Calculated properties

- OH on an a-SiO₂ slab with a surface density of 4.1 F per nm², intact molecule, surface coverage 0.69 nm^-2: r2SCAN+rVV10 (remark: one small patch, and a learned potential made the glass; the surface is metastable, as it has a lower form) net Bader charge on the adsorbate -0.28 e, vacuum level shift on adsorption 0.08 eV, magnitude of the adsorbate's Hirshfeld spin moment 0.61 μB